DFT results

Q: What does r2SCAN+rVV10 give for (0001)-oriented wurtzite Al0.67Sc0.33N between shorted (110)-oriented molybdenum electrodes (8 cation planes thick, ordered alloy with zigzag chains of the rarer cation, bcc Mo strained to fit the film, abrupt single-domain model, with Sc in place of all the outermost cations at its top interface, polarized away from the top interface, at the interface that the polarization points away from) (remark: not checked against measurements; the film reconstructed here)?
A: The 2D density of N(film)···Mo(electrode) close contacts is 22.9 per nm², the length of the shortest contact between nitrogen in the film and molybdenum in the electrode is 2.05 Å, the average N–Mo contact length (N in the film, Mo in the electrode) is 2.20 Å, the 2D density of Sc(film)···Mo(electrode) close contacts is 38.6 per nm², the length of the shortest contact between scandium in the film and molybdenum in the electrode is 2.75 Å and the average Sc–Mo contact length (Sc in the film, Mo in the electrode) is 3.24 Å.